| compound | system | functional | remark | result |
|---|---|---|---|---|
| Cu₂O(100) with 5.6 bridging OH/nm² (model of native copper oxide) | (cyclopentadienyl)tris(dimethylamido)hafnium adsorbed, in-plane cell area 1.43 nm² | r²SCAN+rVV10 | - | shortest distance from the molecule's N to the surface's H 1.79 Å; net Bader charge of the adsorbed molecule 0.03 e |
| amorphous Si₃N₄ with 4.3×10¹⁴ cm⁻² NH₂ and 4.3×10¹⁴ cm⁻² NH | tris(dimethylamino)silane adsorbed, in-plane cell area 1.16 nm² | r²SCAN+rVV10 | one patch of a glass that a learned potential made; the reference surface relaxed to a lower form; the slab has a lower form | shortest distance from the molecule's N to the surface's H 2.37 Å; net Bader charge of the adsorbed molecule -0.01 e |
| amorphous SiO₂ with 4.1×10¹⁴ OH/cm² | (tert-butyl)(dimethylamino)dimethylsilane adsorbed, in-plane cell area 1.45 nm² | r²SCAN+rVV10 | one patch of a glass that a learned potential made; the slab has a lower form | shortest distance from the molecule's N to the surface's H 1.64 Å; elongation of the molecule's most stretched Si-N bond on adsorption 4 %; net Bader charge of the adsorbed molecule 0.11 e |